Calculated properties

According to LDA, a neutral In vacancy (V_In) in monoclinic Mg2CuInSe4 (space group No. 8) (32-site supercell, all Δμ = 0 relative to the elemental phases) (remark: doubtful: it includes the strain energy of another functional's geometry) has a formation energy of 3.2 eV.